Simulation summary

| Crystal | Space group | System | Method | Remark | Result |
|---|---|---|---|---|---|
| PdAg<sub>5</sub>Sc<sub>2</sub>In<sub>4</sub> | I4mm, No. 107 | - | vdW-DF-cx | doubtful: it includes the strain energy of another functional's geometry | formation energy -0.2 eV per atom |
| Fe4IrCoSi2 | P-4m2 | neutral Co-on-Ir antisite, 32-atom cell | r2SCAN | - | largest atomic shift in the host crystal 0.080 Å |
| BiRuPb<sub>2</sub>O<sub>6</sub> | P2<sub>1</sub>/c, No. 14 | (001) facet, d<sub>slab</sub> = 16.6 Å | LDA | not the ground state | calculated energy gap 0.0 eV |
| SnAgScS<sub>4</sub> | Imma, No. 74 | chlorine-for-sulfur substitution (Cl<sub>S</sub>) (next to 1 Ag, 1 Sc and 2 Sn), sublattice concentration 1/16 | HSE06 | - | calculated largest energy gap near the Fermi level 0.855 eV; calculated occupied-unoccupied gap 0.000 eV |
| GaZn<sub>2</sub>Co<sub>2</sub> | P4/mbm, No. 127 | (100) facet, d<sub>slab</sub> = 11.8 Å | PET-OMat-S (machine-learned potential) | - | γ<sub>surf</sub> 1.6 J/m² |
| Ti<sub>5</sub>ZrC<sub>6</sub> | C2/m, No. 12 | - | r²SCAN+SOC | doubtful: it includes the strain energy of another functional's geometry | formation energy -1.0 eV per atom |
| MnGe<sub>4</sub>Se<sub>5</sub> | - | (100) slab, ca. 9 Å thick, outermost germanium exchanged for tin | HSE06 | - | magnetic moment per atom 0.5 μB/atom |
| Tl2PtCl6 | Fm-3m | (111) surface, 5.6 Å film | HSE06 | - | calculated E<sub>g</sub> (direct) 3.220 eV |
| CuAlSe2 | R3m | - | MS1 | - | mean density of states in a window of roughly ±0.4 eV centred on E<sub>F</sub> 0.077 states/eV per atom |
| CuAg<sub>5</sub> | Amm2, No. 38 | lithium-for-copper substitution (Li<sub>Cu</sub>), sublattice concentration 1/6 | LDA | - | mean density of states in a window of roughly ±0.4 eV centred on E<sub>F</sub> 0.276 states/eV per atom |
| magnesia | Ibam, No. 72 | nitrogen-for-oxygen substitution (N<sub>O</sub>) (site 1 of 3), sublattice concentration 1/24 | HSE06 | doubtful: it includes the strain energy of another functional's geometry | substitution energy 6.0 eV |
| ScGe<sub>2</sub>TaO<sub>8</sub> | I-4m2, No. 119 | - | PBEsol | doubtful | m<sub>h</sub>* (harmonic average over directions) 2.632 m_0 |
| TlNa<sub>4</sub>I<sub>5</sub> | Immm, No. 71 | - | r2SCAN | - | electron effective mass m* 0.91 m_0 |
| AgPt | R-3m, No. 166 | (10-11) facet, d<sub>slab</sub> = 4.8 Å | PET-OMAD-S (machine-learned potential) | - | γ<sub>surf</sub> 1.4 J/m² |
| Ga5Al3As4Sb4 | Cm | Hg substituting for Ga (site 4 of 5), 10% Hg | optB88-vdW | - | calculated occupied-unoccupied gap 0.000 eV |
| CuGdO<sub>2</sub> | P6<sub>3</sub>/mmc, No. 194 | zirconium-for-gadolinium substitution (Zr<sub>Gd</sub>), sublattice concentration 1/8 | HSE06 | doubtful: the run may have ended in a false, metastable or unconverged electronic or spin state | calculated largest energy gap near the Fermi level 3.201 eV; calculated occupied-unoccupied gap 0.000 eV; total spin magnetic moment of the cell 49.5 μB |
| SrNi2TeO6 | R3 | - | PBEsol+DMFT | - | largest persistent d-electron local moment in the paramagnet 1.890 μB; largest instantaneous d-shell magnetic moment 1.923 μB |
| ordered Sn<sub>0.8</sub>Ge<sub>0.2</sub>Te | I4, No. 79 | (100) facet, d<sub>slab</sub> = 19.7 Å | r2SCAN | - | EA 3.7 eV |
| Sb<sub>2</sub>SSe<sub>2</sub> | R-3m, No. 166 | - | rev-vdW-DF2 | without LO-TO splitting | ω<sub>max</sub>(Γ) 215 1/cm |
| GaInSrS<sub>4</sub> | I222, No. 23 | - | HSE06 | - | 50th-percentile optical transition energy 7.280 eV; mixing energy relative to SrIn<sub>2</sub>S<sub>4</sub> and SrGa<sub>2</sub>S<sub>4</sub> in the I422 structure 2.552 meV/atom |
| Au2SnBi | Pmmn | (100) surface, 6.6 Å film | r2SCAN | - | average nearest-neighbor distance 2.835 Å; film thickness measured between the outermost atomic centers 4.515 Å; shortest interatomic distance 2.765 Å |
| AlNiMoTa | F-43m, No. 216 | (110) facet, d<sub>slab</sub> = 10.8 Å | r2SCAN | - | vacuum work function 4.5 eV |
| InAlGa2As2Sb2 | Cm | - | r²SCANh | - | calculated energy gap 0.9 eV |
| AgCN4H4 | P-1 | neutral H vacancy (site 3 of 4), 40-atom cell, from the pure elements | r²SCAN+D3(BJ) | - | defect formation energy 1.9 eV |
| ordered CdS<sub>0.25</sub>Se<sub>0.75</sub> | P3m1, No. 156 | mercury-for-cadmium substitution (Hg<sub>Cd</sub>) (site 3 of 8), sublattice concentration 1/24 | r²SCAN+rVV10 | - | calculated largest energy gap near the Fermi level 0.967 eV; calculated occupied-unoccupied gap 0.967 eV |
| ScHf2NbO8 | I-4 | neutral Sc-on-Hf antisite (8-fold site), 24-atom cell | r²SCAN+D3(BJ)-ATM | - | total spin magnetic moment of the cell 1 μB; largest single-site spin moment (m<sub>max</sub>) 0.102 μB |
| TlRbS | P3m1, No. 156 | (11-20) facet, d<sub>slab</sub> = 4.3 Å | r2SCAN | - | calculated energy gap 2.2 eV |
| LaCa<sub>4</sub> | R-3m, No. 166 | (11-20) facet, d<sub>slab</sub> = 7.6 Å | r2SCAN | - | mean density of states in a window of roughly ±0.2 eV centred on E<sub>F</sub> 1.228 states/eV per atom |
| Ag<sub>8</sub>As | I4/mmm, No. 139 | - | PBEsol | - | calculated energy gap 0.0 eV |
| chalcopyrite SnCdSb<sub>2</sub> | - | - | PET-MAD-S 1.6 (machine-learned potential) | - | incompressibility 42 GPa |
| Au<sub>4</sub>RhSc<sub>5</sub> | P4/mmm, No. 123 | neutral missing gold atom (v<sub>Au</sub>) (14-fold site), relative to the pure elements, supercell of 40 atoms | rMS-RPBEl | doubtful: it includes the strain energy of another functional's geometry | defect formation energy 2.2 eV |
| Al<sub>3</sub>RuHf<sub>2</sub> | R-3m, No. 166 | neutral missing hafnium atom (v<sub>Hf</sub>), relative to the pure elements, supercell of 24 atoms | HSE06 | doubtful: it includes the strain energy of another functional's geometry | defect formation energy 3.0 eV |